Simulation summary

We ran DFT (r2SCAN) on BaSiTeO6 (space group P-31c) (at 600 K) and found that its lattice thermal conductivity within one 100 nm grain (a) is 4.2 W/(m K), its lattice thermal conductivity within one 100 nm grain (b) is 4.2 W/(m K) and its lattice thermal conductivity within one 100 nm grain (c) is 1.8 W/(m K).
When trigonal Gd₂GeCl₂ (space group P3̄m1) (at 300 K) is calculated with r²SCAN+rVV10, the lattice thermal conductivity within one 100 nm grain (a) is 5.5 W/(m K), the lattice thermal conductivity within one 100 nm grain (b) is 5.5 W/(m K) and the lattice thermal conductivity within one 100 nm grain (c) is 0.58 W/(m K).
We ran DFT (r2SCAN) on triclinic Gd₄Zr₃O₁₂ (space group P1̄) (at 300 K) and found that its lattice thermal conductivity within one 100 nm grain (a) is 2.2 W/(m K), its lattice thermal conductivity within one 100 nm grain (b) is 2.1 W/(m K) and its lattice thermal conductivity within one 100 nm grain (c) is 1.8 W/(m K).
When rhombohedral Zr₃N₄ (trizirconium tetranitride) (space group R3̄m) (at 300 K) is calculated with DFT (r2SCAN), the lattice thermal conductivity within one 100 nm grain (a) is 4.5 W/(m K), the lattice thermal conductivity within one 100 nm grain (b) is 4.5 W/(m K) and the lattice thermal conductivity within one 100 nm grain (c) is 3.2 W/(m K).
We ran DFT (r2SCAN) on ZnSnF6 (space group R-3) (at 600 K) and found that its lattice thermal conductivity within one 100 nm grain (a) is 2.1 W/(m K), its lattice thermal conductivity within one 100 nm grain (b) is 2.1 W/(m K) and its lattice thermal conductivity within one 100 nm grain (c) is 2.9 W/(m K).
We ran DFT (r2SCAN) on orthorhombic SrCaTi₂O₆ (space group Pmc2₁) (at 300 K) and found that its lattice thermal conductivity within one 100 nm grain (a) is 3.5 W/(m K), its lattice thermal conductivity within one 100 nm grain (b) is 2.9 W/(m K) and its lattice thermal conductivity within one 100 nm grain (c) is 3.1 W/(m K).
When rhombohedral BaV(SO₄)₂ (space group R3̄) (at 600 K) is calculated with r²SCAN+U, the lattice thermal conductivity within one 100 nm grain (a) is 1.6 W/(m K), the lattice thermal conductivity within one 100 nm grain (b) is 1.6 W/(m K) and the lattice thermal conductivity within one 100 nm grain (c) is 1.1 W/(m K).
When tetragonal Ca₃Ta₂O₈ (space group I4₁/a) (at 600 K) is calculated with DFT (r2SCAN), the lattice thermal conductivity within one 100 nm grain (a) is 1.4 W/(m K), the lattice thermal conductivity within one 100 nm grain (b) is 1.4 W/(m K) and the lattice thermal conductivity within one 100 nm grain (c) is 1.5 W/(m K).